Compound  Space group  Case  Method  Remark  Result
Ca5Pd2In  I4/mcm  (1 1 0) face, 2 Ca termination above Ca2In2 and, on the other side, Pd termination above Ca4Pd2  DFT (r2SCAN)  -  mean surface energy 0.82 J/m²; mean tensile surface stress averaged over directions 0.2 N/m
4H-SiC  P63mc  O substituting for C paired with P substituting for C  hybrid DFT (HSE06)  -  binding energy (positive if they attract) (O_C(+2) + P_C(+1) → O_C–P_C(+3)) -0.83 eV; binding energy (positive if they attract) (O_C(0) + P_C(+1) → O_C–P_C(+1)) 1.10 eV
tetragonal Rh2CoSb  -  (0 0 1) face, a half-occupied layer of CoSb termination above 2 Rh  DFT (r2SCAN)  -  work function 4.40 eV
beta-Ga2O3  C2/m  Hf on Ga's site next to S on O's site  PBE0  Hf_Ga–S_O(+5) may not be converged; the host may rearrange around Hf_Ga–S_O(+5)  transition level above valence band (+5/+3) 1.29 eV
rutile VO2  P42/mnm  (100) surface, ending in O over V  DFT (r2SCAN)  -  tensile surface stress averaged over directions -0.1 N/m
LaSiBO5  P31  N on O's site, site 3a at 0.33 0.14 0.31  r2SCAN with HSE06 band edges  -  transition level above valence band (+1/0) 0.45 eV; transition level below conduction band (+1/0) 6.72 eV; transition level above valence band (0/-1) 1.97 eV; transition level below conduction band (0/-1) 5.20 eV
Ti5Si3C  P63/mcm  (10-11) face, a half-occupied layer of Ti2C termination above TiSi  DFT (r2SCAN)  -  tensile surface stress averaged over directions 1.5 N/m
PtTeSe4  C2/m  antisite Pt on the Te sublattice, in the growth that favours it most  r2SCAN+rVV10 with HSE06 band edges  -  formation energy with Fermi level in mid gap -0.09 eV
Pt5ZnAs  P4/mmm  (1 0 0) face, a half-occupied layer of Pt2Zn termination above Pt3As  DFT (r2SCAN)  -  outer atoms move out from slab middle (Pt) -0.15 Å; outer atoms move out from slab middle (Zn) 0.05 Å
InGaZnO4  P2/m  Mg substituting for Zn paired with a Ga monovacancy, an ordered alloy  PBE0  v_Ga can rearrange into a lower defect  binding energy (positive if they attract) (Mg_Zn(0) + v_Ga(-3) → Mg_Zn–v_Ga(-3)) 0.02 eV
LaYO3  Ibca  (1 0 1) face, YO2 termination above La2O2, from the bulk band edges  DFT (r2SCAN)  -  electron affinity 0.41 eV
Rb2(OH)Br  P21/m  Ba substituting for Rb, site 2e at 0.22 0.25 0.96  hybrid DFT (HSE06)  -  transition level above valence band (+1/0) 4.87 eV; transition level below conduction band (+1/0) 0.18 eV